Simulation summary

| Compound | Symmetry | Theory | Result |
|---|---|---|---|
| TlInAl2Br8 | R-3 | r2SCAN+rVV10 | field gradient Vzz (Al) -0.41 ×10²¹ V/m²; field gradient's asymmetry (Al) 0.00; quadrupole coupling size (Al) 1.47 MHz; highest NQR line (Al) 0.441 MHz |
| cubic Ba4 Cu1 O12 Sb3 | Im-3m | r²SCAN | field gradient Vzz (Ba) -2.62 ×10²¹ V/m²; field gradient's asymmetry (Ba) 0.00; quadrupole coupling size (Ba) 15.0 MHz; highest NQR line (Ba) 7.48 MHz; field gradient Vzz (Cu) 0.00 ×10²¹ V/m²; field gradient Vzz (Sb) -24.4 ×10²¹ V/m² |
| monoclinic C12H8N4S | C2/c | r2SCAN+rVV10 | field gradient Vzz (S) 14.1 ×10²¹ V/m²; field gradient's asymmetry (S) 0.47; quadrupole coupling size (S) 23.6 MHz; highest NQR line (S) 12.2 MHz |
| tetragonal Ni15 Si4 Zn1 | P4/mmm | r²SCAN | field gradient Vzz (Zn) 0.49 ×10²¹ V/m²; field gradient's asymmetry (Zn) 0.00; quadrupole coupling size (Zn) 1.44 MHz; highest NQR line (Zn) 0.433 MHz |
| Sc3RhGa2AlGe2 | Amm2 | r²SCAN | field gradient Vzz (Rh) -3.39 ×10²¹ V/m²; field gradient's asymmetry (Rh) 0.68; field gradient Vzz (Ga) -8.26 ×10²¹ V/m²; field gradient's asymmetry (Ga) 0.45; quadrupole coupling size (Ga) 34.2 MHz; highest NQR line (Ga) 17.6 MHz |
| tetragonal CsPb2Cl5 | - | r2SCAN+rVV10 | field gradient Vzz (Cs) 0.147 ×10²¹ V/m²; field gradient's asymmetry (Cs) 0.00; quadrupole coupling size (Cs) 0.012 MHz; highest NQR line (Cs) 0.003 MHz; field gradient Vzz (Pb) 14.6 ×10²¹ V/m²; field gradient's asymmetry (Pb) 0.90 |
| triclinic Cl14 Fr1 Hf1 | P1 | r2SCAN+rVV10 | field gradient Vzz (Fr) -8.36 ×10²¹ V/m²; field gradient's asymmetry (Fr) 0.39; field gradient Vzz (Hf) -4.44 ×10²¹ V/m²; field gradient's asymmetry (Hf) 0.60; quadrupole coupling size (Hf) 362 MHz; highest NQR line (Hf) 74.6 MHz |
| rhombohedral Cd1 Pd4 Sc3 | R-3m | r²SCAN | field gradient Vzz (Cd) -0.41 ×10²¹ V/m²; field gradient's asymmetry (Cd) 0.00 |
| Rb5AuO2Se | P4/mmm | r2SCAN+rVV10 | field gradient Vzz (O) 10.9 ×10²¹ V/m²; field gradient's asymmetry (O) 0.00; quadrupole coupling size (O) 6.77 MHz; highest NQR line (O) 2.03 MHz; field gradient Vzz (Se) 0.00 ×10²¹ V/m² |
| orthorhombic Al3 Sr1 Zn1 | Cmcm | r²SCAN | field gradient Vzz (Sr) 2.23 ×10²¹ V/m²; field gradient's asymmetry (Sr) 0.05; quadrupole coupling size (Sr) 16.4 MHz; highest NQR line (Sr) 2.74 MHz; field gradient Vzz (Zn) -3.04 ×10²¹ V/m²; field gradient's asymmetry (Zn) 0.11 |
| KPSe2S | Immm | r2SCAN+rVV10 | field gradient Vzz (Se) 47.4 ×10²¹ V/m²; field gradient's asymmetry (Se) 0.10; field gradient Vzz (S) -20.3 ×10²¹ V/m²; field gradient's asymmetry (S) 0.59; quadrupole coupling size (S) 34.1 MHz; highest NQR line (S) 18.0 MHz |
| monoclinic C7H5AgN2 | P2_1/c | r2SCAN+rVV10 | field gradient Vzz (Ag) -26.6 ×10²¹ V/m²; field gradient's asymmetry (Ag) 0.06 |
| Ti4Zn2CN | P-3m1 | r²SCAN | field gradient Vzz (Zn) -10.4 ×10²¹ V/m²; field gradient's asymmetry (Zn) 0.00; quadrupole coupling size (Zn) 30.6 MHz; highest NQR line (Zn) 9.17 MHz; field gradient Vzz (C) 0.22 ×10²¹ V/m²; field gradient's asymmetry (C) 0.00 |
| orthorhombic Cs2 Li1 Se4 Ta1 | Fddd | r2SCAN+rVV10 | field gradient Vzz (Se) 1.21 ×10²¹ V/m²; field gradient's asymmetry (Se) 0.88 |
| orthorhombic LuCmTe3 | Cmcm | r2SCAN+rVV10 | field gradient Vzz (Lu) -7.01 ×10²¹ V/m²; field gradient's asymmetry (Lu) 0.05; quadrupole coupling size (Lu) 592 MHz; highest NQR line (Lu) 127 MHz |
| Li4Si2H | Cmmm | r²SCAN | field gradient Vzz (Si) -1.46 ×10²¹ V/m²; field gradient's asymmetry (Si) 0.50; field gradient Vzz (H) 0.15 ×10²¹ V/m²; field gradient's asymmetry (H) 0.43; quadrupole coupling size (H) 0.010 MHz; highest NQR line (H) 0.009 MHz |